DFT results

Task: estimate the GGA-PBEsol result for Zn$_{2}$TiHf (#123) (remark: doubtful: the cell and its end members may not have kept one structure).
Answer: enthalpy of mixing ΔH$_{mix}$ from the P4/mmm end members TiZn and HfZn 25.75 meV per atom